Simulation summary

interstitial O near the interface of amorphous SiO2 on amorphous InGaZnO4 (model 2), 0.4 Å into the amorphous SiO2 from interface 2, bonded to 2 O at charge +2, bonded to 1 Si + 2 Zn at charge -2; HSE06 (remark: one site in one model; this method missed its lab check); effective correlation energy U (charge +1): 0.03 eV
N on O's site in amorphous Ga-Zn oxide (Ga:Zn = 5:1), at an O site originally bonded to Ga at 1.84 Å, Ga at 1.86 Å, Ga at 2.01 Å; HSE06 (relaxed in HSE06) (remark: a learned potential made the glass; not checked against measurements, and a related check on crystals missed; one site in one model; may include the glass's own relaxation; includes a lasting rearrangement of the glass); effective correlation energy U: 0.76 eV
H_i point defect near the interface of a-Al2O3 on a-SiO2, z = 2.6 Å into a-Al2O3 (z = 0 at interface 1), nearest bonded atoms 1 O at q = +1 and 2 Al at q = -1; r2SCAN (remark: one site in one model; includes a wider rearrangement of the stack; the H stays a proton, with its electrons on the stack's own atoms; its depth differs with its charge; the same calculation in HSE06 missed its lab check); effective correlation energy U (charge 0): -2.72 eV
near-interface hydrogen interstitial in a-HfO2/ML-WS2, 0.4 Å into monolayer WS2 from interface 1, bonded to 1 O in charge state +1 and to 1 Hf in charge state -1; TASK (remark: one site in one model; its depth differs with its charge; the same calculation in HSE06 missed its lab check); effective correlation energy U (charge 0): -3.32 eV
interstitial C near the interface of nitrided SiO2 on 4H-SiC(11-20), 0.9 Å into 4H-SiC from interface 2, configuration with 1 C + 2 Si neighbours in the +2 state and 4 Si neighbours in the -2 state; HSE06 (remark: one site in one model; the defect moves or rebonds away from this site; its depth differs with its charge; this method missed its lab check); effective correlation energy U (charge +1): 1.42 eV
an O vacancy near the interface of Al2O3 on Ga-terminated GaAs(001), 4.7 Å into the amorphous Al2O3 from interface 2, the lower cation-terminated (001) face of GaAs against Al2O3, at a site bonded to 4 Al; TASK (remark: one site in one model; includes a wider rearrangement of the stack; not converged with the cell's size; a lower structure may be missing; the same calculation in HSE06 missed its lab check); effective correlation energy U (charge +1): -1.01 eV
In vacancy near the Al2O3/InP(001) interface with In termination, InP side of interface 1 (upper cation-terminated (001) face, against Al2O3), 0.2 Å deep, coordinated by 3 O + 2 P; HISS (remark: one site in one model; the defect moves or rebonds away from this site; includes a wider rearrangement of the stack; not converged with the cell's size; the same calculation in HSE06 missed its lab check); effective correlation energy U (charge 0): -2.09 eV
As-on-Ga substitution close to the Al2O3/In0.5Ga0.5As(001) interface, In0.5Ga0.5As cation-terminated, In0.5Ga0.5As side of interface 1 (upper cation-terminated (001) face, against Al2O3), 6.5 Å deep, coordinated by 4 As; r2SCAN (remark: one site in one model; the same calculation in HSE06 missed its lab check); effective correlation energy U (charge 0): 0.99 eV
Ta_Hf defect near the interface between amorphous HfO2 and the amorphous SiO2 beneath it, 0.1 Å deep in the a-HfO2 layer measured from interface 2, bonded to 7 O; HISS (remark: one site in one model; includes a wider rearrangement of the stack; the same calculation in HSE06 missed its lab check); effective correlation energy U (charge 0): -0.01 eV
V_In near the In0.5Ga0.5As/InP(001) interface, with the In0.5Ga0.5As pseudomorphic, 2.2-Å depth into In0.5Ga0.5As relative to interface 1, bonded to 4 As atoms; HSE06 (remark: one site in one model; the defect moves or rebonds away from this site; this method missed its lab check); effective correlation energy U (charge +2): -0.54 eV
an O vacancy near the interface of monoclinic ZrO2(001) on amorphous SiO2, 1.8 Å into the monoclinic ZrO2 from interface 2, at a site bonded to 3 Zr; HISS (remark: one site in one model; not converged with the cell's size; the same calculation in HSE06 missed its lab check); effective correlation energy U (charge +1): 0.06 eV
silicon vacancy (V_Si) in the vicinity of the Si(001)-Si4O5N2 interface, d = 1.0 Å into Si from interface 1, site coordinated by 1 O and 3 Si atoms; r2SCAN (remark: one site in one model; a nearby site is lower; a lower state of another sort isn't counted; the same calculation in HSE06 missed its lab check); effective correlation energy U (charge 0): 0.89 eV
H_i near the o-HfO2(100)/a-Al2O3 interface, 6.3 Å from interface 2 on the orthorhombic HfO2 side, q = +1: bonded to 1 O, q = -1: bonded to 2 Hf; HSE06 (remark: one site in one model; the H stays a proton, with its electrons on the stack's own atoms; its depth differs with its charge; this method missed its lab check); effective correlation energy U (charge 0): -3.33 eV
near-interface arsenic vacancy in the HfO2/Ga-terminated GaAs(001) stack, GaAs side of interface 1 (upper cation-terminated (001) face, against HfO2), 1.8 Å deep, coordinated by 4 Ga; TASK (remark: one site in one model; the defect moves or rebonds away from this site; includes a wider rearrangement of the stack; not converged with the cell's size; the same calculation in HSE06 missed its lab check); effective correlation energy U (charge -2): -1.90 eV; effective correlation energy U (charge -3): 2.73 eV
N on O's site in amorphous In-Ga-Zn oxide (In:Ga:Zn = 2:2:1), at an O site originally bonded to Ga at 1.85 Å, Ga at 1.86 Å, In at 2.25 Å; HSE06 (remark: a learned potential made the glass; not checked against measurements, and a related check on crystals missed; a single hole may be bound too weakly; one site in one model; includes a lasting rearrangement of the glass); effective correlation energy U: 0.04 eV
N_i point defect near the interface of a-HfO2 on a-In3GaZn2O8, 0.6 Å into the amorphous In3GaZn2O8 from interface 2, bonded to 2 O at charge +3, bonded to 2 Hf + 1 In + 1 O at charge -1; HISS (remark: one site in one model; includes a wider rearrangement of the stack; not converged with the cell's size; the same calculation in HSE06 missed its lab check); effective correlation energy U (charge +2): 0.74 eV; effective correlation energy U (charge +1): 0.28 eV; effective correlation energy U (charge 0): 0.50 eV
Zn_Hf defect near the interface between amorphous HfO2 and the amorphous InGaZn4O7 beneath it, 1.0 Å deep in the a-HfO2 layer measured from interface 2, bonded to 7 O; HSE06 (remark: one site in one model; includes a wider rearrangement of the stack; involves a charge at which the stack's own anions bond to each other; this method missed its lab check); effective correlation energy U (charge 0): 0.91 eV
O_i point defect near the interface of a-ZrO2 on a-Al2O3, a-ZrO2 side, 2.7 Å from interface 1, nearest neighbors 1 Al and 1 O (q = +2), 3 Al (q = -2); HISS (remark: one site in one model; includes a wider rearrangement of the stack; the defect moves or rebonds away from this site; not converged with the cell's size; its depth differs with its charge; the same calculation in HSE06 missed its lab check); effective correlation energy U (charge 0): 1.42 eV; effective correlation energy U (charge -1): -1.12 eV
near-interfacial oxygen vacancy in the HfO2/GaN(0001) system, HfO2/GaN interface #1 (Ga-polar, (0001)), 3.3 Å on the amorphous HfO2 side, bonded to 4 Hf; TASK (remark: one site in one model; not converged with the cell's size; the same calculation in HSE06 missed its lab check); effective correlation energy U (charge 0): 1.16 eV; effective correlation energy U (charge -1): -0.61 eV
interstitial H near SiO2 on polar Al0.25Ga0.75N faces, 3.6 Å deep in a-SiO2 beyond interface no. 1 (metal-polar Al0.25Ga0.75N(0001)), attached to 1 O at charge state +1, to 1 Si at charge state -1; HISS (remark: one site in one model; the defect moves or rebonds away from this site; not converged with the cell's size; its depth differs with its charge; the same calculation in HSE06 missed its lab check); effective correlation energy U (charge 0): -2.93 eV
O interstitial in amorphous In-Ga-Zn-O (In:Ga:Zn = 2:1:1), at a site where it rests at charge 0 as a peroxide ion, with O bonded to In at 2.18 Å, Ga at 2.19 Å, In at 2.24 Å, and O bonded to In at 2.11 Å; HSE06 (remark: a learned potential made the glass; not checked against measurements, and a related check on crystals missed; a single hole may be bound too weakly; one site in one model; a lower form of another sort isn't counted); effective correlation energy U: -1.39 eV
N_O defect near the interface between amorphous Al2O3 and the amorphous InGaZnO4 beneath it, at a depth of 2.7 Å in amorphous InGaZnO4 from interface 2, with 1 Ga, 2 In and 1 Zn nearest neighbors; HISS (remark: one site in one model; a nearby site is lower; a lower state of another sort isn't counted; includes a wider rearrangement of the stack; an unsure charge correction; the same calculation in HSE06 missed its lab check); effective correlation energy U (charge +2): 0.90 eV
Ga_As near the interface of pseudomorphic Al0.25Ga0.75As on GaAs(001), 0.9-Å depth into GaAs relative to interface 1, bonded to 4 Ga atoms; HISS (remark: one site in one model; not converged with the cell's size; the same calculation in HSE06 missed its lab check); effective correlation energy U (charge +1): 0.39 eV; effective correlation energy U (charge 0): 0.27 eV; effective correlation energy U (charge -1): 0.44 eV
germanium vacancy (V_Ge) near the interface of SiO2 with (001)-oriented Si0.5Ge0.5 biaxially strained to match silicon, 2.0 Å deep in Si0.5Ge0.5 from interface 2, site coordinated by 1 Ge and 3 Si; r2SCAN (remark: one site in one model; a nearby site is lower; a lower state of another sort isn't counted; the defect moves or rebonds away from this site; includes a wider rearrangement of the stack; not converged with the cell's size; the same calculation in HSE06 missed its lab check); effective correlation energy U (charge -1): -0.10 eV